DFT results

[r2SCAN+U] francium fluoride (FrF) (Pm-3m): crystal density = 7.59 g cm⁻³
[DFT-r2SCAN] Ba2ScNbO6 (P-3m1): crystal density = 5.83 g cm⁻³, signed distance to the hull of all other phases (positive above) = 45 meV atom⁻¹, cohesive energy = 6.54 eV atom⁻¹
[DFT-r2SCAN] Li3Zn2B2O5(BO3) (Cm): crystal density = 3.34 g cm⁻³, cohesive energy = 5.35 eV atom⁻¹
[r2SCAN+U] MnPa2O6 (C2/c): crystal density = 8.95 g cm⁻³
[DFT-r2SCAN] TlCrICl2 (P4mm): crystal density = 5.29 g cm⁻³, cohesive energy = 2.98 eV atom⁻¹, DOS at the Fermi level = 0.186 per eV per atom
[r2SCAN+rVV10] cesium nickel ferrocyanide (Cs2NiFe(CN)6) (Fm-3m): crystal density = 3.39 g cm⁻³, cohesive energy = 5.62 eV atom⁻¹
[r2SCAN+rVV10] Ba2Sr3Cl9 (C2): crystal density = 3.24 g cm⁻³, signed distance to the hull of all other phases (positive above) = 58 meV atom⁻¹, cohesive energy = 4.39 eV atom⁻¹
[r2SCAN+rVV10] CaSb2O4 (I4/mmm): crystal density = 5.43 g cm⁻³, signed distance to the hull of all other phases (positive above) = 51 meV atom⁻¹, cohesive energy = 4.77 eV atom⁻¹
[DFT-r2SCAN] gallium vanadate (GaVO4) (Fd-3m): crystal density = 4.44 g cm⁻³, signed distance to the hull of all other phases (positive above) = 133 meV atom⁻¹, cohesive energy = 5.32 eV atom⁻¹
[r2SCAN+rVV10] lead(II) iodide (PbI2) (R-3): crystal density = 5.82 g cm⁻³, signed distance to the hull of all other phases (positive above) = 39 meV atom⁻¹, cohesive energy = 2.70 eV atom⁻¹; vs observed: PbI2 (P-3m1): cohesive energy 2.02 eV per atom (heats of formation); PbI2 (hexagonal, P-3m1): density 6160 kg/m³, or 6.16 g/cm³ (298 K)
[DFT-r2SCAN] copper(I) hexafluorophosphate (CuPF6) (R-3): crystal density = 3.70 g cm⁻³, signed distance to the hull of all other phases (positive above) = 81 meV atom⁻¹, cohesive energy = 3.93 eV atom⁻¹
[r2SCAN+rVV10] MgAgSb (F-43m): crystal density = 6.19 g cm⁻³, signed distance to the hull of all other phases (positive above) = 20 meV atom⁻¹, cohesive energy = 2.85 eV atom⁻¹, DOS at the Fermi level = 0.12 per eV per atom
[DFT-r2SCAN] Rb2KAu7 (P3m1): crystal density = 9.96 g cm⁻³, signed distance to the hull of all other phases (positive above) = 40 meV atom⁻¹, cohesive energy = 2.91 eV atom⁻¹, DOS at the Fermi level = 0.27 per eV per atom
[DFT-r2SCAN] LiBa2InO4 (I-4): crystal density = 5.69 g cm⁻³, signed distance to the hull of all other phases (positive above) = 113 meV atom⁻¹, cohesive energy = 4.69 eV atom⁻¹
[DFT-PBE] CsNbN2 (Fd-3m): crystal density = 4.71 g cm⁻³, cohesive energy = 5.37 eV atom⁻¹
[DFT-PBE] YCoSn (P-62m): crystal density = 7.44 g cm⁻³, signed distance to the hull of all other phases (positive above) = 36 meV atom⁻¹, cohesive energy = 4.60 eV atom⁻¹, DOS at the Fermi level = 0.90 per eV per atom
[DFT-r2SCAN] KAg(CN)2 (P-31m): crystal density = 2.45 g cm⁻³, signed distance to the hull of all other phases (positive above) = 203 meV atom⁻¹, cohesive energy = 4.80 eV atom⁻¹; vs observed: KAg(CN)2 (P-31c): density 2.36 g/cm³ (298 K)
[r2SCAN+rVV10] magnesium selenide (MgSe) (P6_3/mmc): crystal density = 3.52 g cm⁻³, signed distance to the hull of all other phases (positive above) = 59 meV atom⁻¹, cohesive energy = 3.67 eV atom⁻¹; vs observed: MgSe (phase not stated): cohesive energy 662 kJ/mol (heats of formation); MgSe (rock salt, Fm-3m): density 4.2 g/cm³
[DFT-r2SCAN] Cu2Mn2OSe2 (I4/mmm): crystal density = 6.14 g cm⁻³, cohesive energy = 3.95 eV atom⁻¹
[DFT-r2SCAN] ReO2 (Pbcn): crystal density = 11.61 g cm⁻³, signed distance to the hull of all other phases (positive above) = -75 meV atom⁻¹, cohesive energy = 6.05 eV atom⁻¹; vs observed: density 11.4 g/cm³ (orthorhombic, 298 K)
[DFT-PBE] Fe3Sb (P63/mmc): crystal density = 8.42 g cm⁻³, signed distance to the hull of all other phases (positive above) = 98 meV atom⁻¹, cohesive energy = 4.27 eV atom⁻¹, DOS at the Fermi level = 0.52 per eV per atom
[DFT-r2SCAN] NaTbO2 (I41/amd): crystal density = 6.48 g cm⁻³, signed distance to the hull of all other phases (positive above) = -120 meV atom⁻¹
[DFT-r2SCAN] SrCaRhH5 (P4/nmm): crystal density = 3.85 g cm⁻³, signed distance to the hull of all other phases (positive above) = 0 meV atom⁻¹, cohesive energy = 3.30 eV atom⁻¹
[DFT-r2SCAN] RbGdO2 (R-3m): crystal density = 6.44 g cm⁻³, signed distance to the hull of all other phases (positive above) = -113 meV atom⁻¹, cohesive energy = 5.48 eV atom⁻¹
[r2SCAN+rVV10] RbLuAgTe4 (P4/nmm): crystal density = 6.85 g cm⁻³, signed distance to the hull of all other phases (positive above) = 51 meV atom⁻¹, cohesive energy = 3.52 eV atom⁻¹, DOS at the Fermi level = 0.25 per eV per atom
[r2SCAN+U] SrFe2O4 (R-3m): crystal density = 4.70 g cm⁻³, signed distance to the hull of all other phases (positive above) = 102 meV atom⁻¹
[DFT-PBE] KNaMgTe2 (Ima2): crystal density = 3.19 g cm⁻³
[DFT-r2SCAN] Ra3FeO5 (Ibam): crystal density = 8.01 g cm⁻³, signed distance to the hull of all other phases (positive above) = -6 meV atom⁻¹, cohesive energy = 4.98 eV atom⁻¹
[r2SCAN+rVV10] (NH4)2WCl6 (Fm-3m): crystal density = 3.05 g cm⁻³, signed distance to the hull of all other phases (positive above) = -17 meV atom⁻¹, cohesive energy = 3.46 eV atom⁻¹
[DFT-r2SCAN] tetragonal SrSnO3 (I4/mcm): crystal density = 6.38 g cm⁻³, signed distance to the hull of all other phases (positive above) = 7 meV atom⁻¹, cohesive energy = 5.19 eV atom⁻¹; vs observed: SrSnO3 (orthorhombic, Pnma): density 6.56 g/cm³ (powder, X-ray density)
[r2SCAN+rVV10] CsLi4F5 (I4_1/amd): crystal density = 3.74 g cm⁻³, cohesive energy = 4.24 eV atom⁻¹
[DFT-r2SCAN] Na4CdP2 (R-3m): crystal density = 2.40 g cm⁻³, signed distance to the hull of all other phases (positive above) = 1 meV atom⁻¹, cohesive energy = 2.20 eV atom⁻¹